Computed values

| Compound | Symmetry | System | Theory | Remark | Result |
|---|---|---|---|---|---|
| Al3PAs2 | Pm | neutral As vacancy (site 3 of 4), 48-atom cell, from the pure elements | MS1 | doubtful: it includes the strain energy of another functional's geometry | E_f 4.40 eV |
| skutterudite Pt₄SrGe₁₂ | - | - | N12 | - | density of states N(E) averaged over approximately E_F ± 0.4 eV 0.481 states/eV per atom |
| AlMnSi | No. 129 | substitutional gallium on the aluminum site, sublattice concentration 1/8 | PET-OMat-S (machine-learned potential) | - | ΔE_sub 0.33 eV |
| Co₂CuAs₂O₈ | No. 2 | - | r2SCAN meta-GGA | - | max. atomic spin moment m_s 2.638 Bohr magnetons |
| Ir₂Mg₂Sr | - | (100)-cut slab, slab thickness of about 11 Å, indexed in the ordered cell, Ir atoms nearest the surface replaced with Ru | HISS | - | calculated bandgap 0.00 eV |
| In2SSe2 | C2/m | sheet, 1 layer | HISS | - | conduction-band effective mass 0.46 m_e |
| PtNiRu₆W₄ | No. 1 | - | MACE-MPA-0 (machine-learned potential) | - | modulus of rigidity (Hill average) 92.46 GPa; VRH-averaged elastic modulus E 247.8 GPa; highest zone-center phonon frequency of the computed cell 164.3 1/cm; E_mix (ref. W₂Ru₃Ni and W₂Ru₃Pt, both Cm) -2.963 meV per atom; VRH Poisson's ratio 0.340; longitudinal acoustic velocity (polycrystalline average) 5.028 km s⁻¹ |
| Pt₃RhSc₃ | No. 148 | substitutional palladium on the rhodium site (14-fold site), sublattice concentration 1/4 | r2SCAN meta-GGA | - | ΔE_sub -0.30 eV |
| RuMgAs | No. 129 | - | r2SCAN meta-GGA | - | density of states N(E) averaged over approximately E_F ± 0.4 eV 0.454 states/eV per atom |
| SnCd₂GeP₄ | No. 82 | (100) facet, film thickness 5.8 Å | r2SCAN meta-GGA | - | E_vac − E_VBM 4.94 eV |
| Sc2Zr6SO | Fm-3m | - | AM05 | - | density of states N(E) averaged over approximately E_F ± 0.4 eV 0.805 states/eV per atom; E_mix (ref. ScZr₃O and ScZr₃S, both Pm-3m) -47.98 meV per atom |
| NiPdCo₄ | No. 38 | (110) facet, film thickness 5.4 Å | PET-OMat-S (machine-learned potential) | - | surface energy 2.25 J m⁻² |